## Al3Ga2As5 (Imm2)
PBEsol results
remark: without LO-TO splitting
highest optical phonon frequency at Γ: 360 1/cm

## AlIr2Si (Fm-3m)
LDA results
remark: without LO-TO splitting
highest optical phonon frequency at Γ: 336 1/cm

## NbSbSi (P4/nmm)
PBEsol results
remark: without LO-TO splitting
highest optical phonon frequency at Γ: 377 1/cm

## AsGa4P3 (I-42m)
SevenNet-0 (machine-learned potential) results
remark: without LO-TO splitting
highest optical phonon frequency at Γ: 322 1/cm

## MnGa (Pm-3m)
HSE06 results
remark: without LO-TO splitting
highest optical phonon frequency at Γ: 176 1/cm

## Al4GaP5 (I-4), +1% biaxial strain in the (110) plane, other dimensions held
r2SCAN results
remark: without LO-TO splitting
highest optical phonon frequency at Γ: 431 1/cm

## CsTl2InBr4 (P2/m), on the lattice of RbTl2InBr4
r2SCAN results
remark: without LO-TO splitting
highest optical phonon frequency at Γ: 107 1/cm

## As4Ca5Sr3 (C2), +1.12% shear strain between [010] and [001]
r2SCAN results
remark: without LO-TO splitting
highest optical phonon frequency at Γ: 226 1/cm

## Ba2FO3Sc (P4/nmm), -0.8% uniaxial strain along [001]
HSE06 results
remark: without LO-TO splitting
highest optical phonon frequency at Γ: 609 1/cm

## TiSnTaS6 (P3m1)
rVV10 results
remark: without LO-TO splitting
highest optical phonon frequency at Γ: 363 1/cm

## Sn3Si7 (I-4m2), +3% uniaxial strain along [110]
PBEsol results
remark: without LO-TO splitting
highest optical phonon frequency at Γ: 451 1/cm

## CuAgGa2Se2Te2 (P1), on the lattice of CuAgAl2Se2Te2
r2SCAN results
remark: without LO-TO splitting
highest optical phonon frequency at Γ: 235 1/cm

## Cu3Ni4 (R3)
PBEsol results
remark: without LO-TO splitting
highest optical phonon frequency at Γ: 277 1/cm

## Ba2GaNbO6 (Fm-3m), -1.5% biaxial strain in the (111) plane
r2SCAN results
remark: without LO-TO splitting
highest optical phonon frequency at Γ: 793 1/cm

## Cd4Se5TeZn2 (P3m1), at 0.5 GPa
r2SCAN results
remark: without LO-TO splitting
highest optical phonon frequency at Γ: 225 1/cm

## GeLi2O4Rb2 (C2/m)
r2SCAN results
remark: without LO-TO splitting
highest optical phonon frequency at Γ: 736 1/cm

## BiBr2I4Na2Tl (P1)
PBEsol results
remark: without LO-TO splitting
highest optical phonon frequency at Γ: 152 1/cm

## NaPt2Se3 (R-3m)
PET-OMAD-S+D3(BJ) (machine-learned potential) results
remark: doubtful: it relaxed to a cell whose proportions differ from the given one's by over 8%; without LO-TO splitting
highest optical phonon frequency at Γ: 238 1/cm

## Fe3InAl2 (P4/mmm)
PET-OMat-S (machine-learned potential) results
remark: without LO-TO splitting
highest optical phonon frequency at Γ: 332 1/cm

## AgAlTe3Zn (Cm)
HSE06 results
remark: without LO-TO splitting
highest optical phonon frequency at Γ: 333 1/cm

## CS3Sc4 (Cmmm)
HSE06 results
remark: without LO-TO splitting
highest optical phonon frequency at Γ: 485 1/cm

## CdF6Pt (R-3)
SevenNet-l3i5 (machine-learned potential) results
remark: without LO-TO splitting
highest optical phonon frequency at Γ: 572 1/cm

## Cu3V2Zn (P4/mmm)
PBEsol results
remark: without LO-TO splitting
highest optical phonon frequency at Γ: 270 1/cm

## BeBr4Cu2 (I-42m)
PET-OMAD-S (machine-learned potential) results
remark: without LO-TO splitting
highest optical phonon frequency at Γ: 477 1/cm

## Se2Te2TiZr (P3m1)
HSE06+D3(BJ) results
remark: without LO-TO splitting
highest optical phonon frequency at Γ: 308 1/cm

## Ba2O4Pt (Cmmm)
PBEsol results
remark: without LO-TO splitting
highest optical phonon frequency at Γ: 518 1/cm

## Al2BaNiZn (I4mm)
PET-OMat-S (machine-learned potential) results
remark: without LO-TO splitting
highest optical phonon frequency at Γ: 259 1/cm

## β-gallium monosulfide, started as P63/mmc
rev-vdW-DF2 results
remark: without LO-TO splitting
highest optical phonon frequency at Γ: 352 1/cm
observed: highest zone-centre phonon = 360.7 cm⁻¹ (β, 293 K, A1g, Raman-active modes, Raman scattering)

## Au2Ga2La (I4/mmm)
HSE06 results
remark: without LO-TO splitting
highest optical phonon frequency at Γ: 218 1/cm

## InMgYZn2 (I-4m2)
r2SCAN results
remark: without LO-TO splitting
highest optical phonon frequency at Γ: 260 1/cm

## As3Cd2PSn2 (C2)
SOGGA results
remark: without LO-TO splitting
highest optical phonon frequency at Γ: 319 1/cm

## vanadium aluminium carbide (R-3m)
r2SCAN results
remark: without LO-TO splitting
highest optical phonon frequency at Γ: 715 1/cm